Compound	Case	Method	C–H distance in the transition state, breaking bond [Å]	Magnitude of the imaginary frequency at the transition state in the rigid-slab approximation [cm-1]	net adsorbate charge at the transition state from Bader analysis [e]	ZPE(TS) − ZPE(reactant state) [eV]
reaction Ir(EtCp)(chd)* → Ir(cyclo[C(CHCH3)CHCHCHCH])(chd)* + H* on Ir(211) precovered with 5.5 H per nm²	1.82 nm² cell, chd: 1,3-cyclohexadiene	rev-vdW-DF2	1.41	630	0.01	-0.14